{"compound": "NiTeSe", "space_group": "Pmn21", "system": "on the lattice of PdTeSe", "method": "DFT-LDA", "electronic density of states near the Fermi level (within about 0.2 eV) [states/eV per atom]": 0.585}
{"compound": "CuAuO2", "space_group": "R-3m", "method": "r2SCAN meta-GGA", "electronic density of states near the Fermi level (within about 0.2 eV) [states/eV per atom]": 0.467, "⟨v_F⟩ [10⁵ m/s]": 3.452}
{"compound": "V4B2SnGe", "space_group": "P-6m2", "method": "DFT (PBEsol)", "electronic density of states near the Fermi level (within about 0.2 eV) [states/eV per atom]": 0.675, "isotropic shear modulus μ (Hill approximation) [GPa]": 93.56, "VRH Young's modulus [GPa]": 237.3, "elastic tensor component C11 [GPa]": 256.9, "elastic tensor component C12 [GPa]": 102.0, "elastic tensor component C13 [GPa]": 139.9}
{"compound": "NbSnS2Se2", "space_group": "P-6m2", "system": "at 0.5 GPa", "method": "LDA+SOC", "electronic density of states near the Fermi level (within about 0.2 eV) [states/eV per atom]": 0.580}